Calculated properties

1. LaGa₃ (space group P6₃/mmc), substitutional silicon impurity at the gallium site, 1 in 18: PET-OMat-S (machine-learned potential) substitution energy 0.13 eV